First-principles data

At the DFT (r2SCAN) level, a (100) slab of Mg-Ni-Sn compound Mg₉Ni₇Sn₈ (F4̄3m, No. 216) (spin-unpolarized) shows a surface energy of 1.10 J/m2.
At the DFT (r2SCAN) level, a (023) slab of KSn₂I₄Br (Cmcm, No. 63) shows a surface energy of 0.09 J/m2.
At the DFT (r2SCAN) level, a (001) slab of Ta-Cu-Au compound Ta₅CuAu₃ (I4mm, No. 107) shows a surface energy of 1.74 J/m2.
At the DFT (r2SCAN) level, the (100) surface of Al2Se3 (Imm2) shows a surface energy of 0.46 J/m2.
At the DFT (r2SCAN) level, the (201) surface of Y2Mn3Al9 (Cmcm) shows a surface energy of 1.55 J/m2.
According to r²SCAN+rVV10, a (130) slab of cesium bismuth telluride CsBiTe₂ (C2/c, No. 15) has a surface energy of 0.21 J/m2.
According to DFT (r2SCAN), a (0001) slab of Sn₄SbTe₂ (R3m, No. 160) has a surface energy of 0.30 J/m2.
At the DFT (r2SCAN) level, the (100) surface of SrLaMgSbO6 (P21) shows a surface energy of 1.48 J/m2.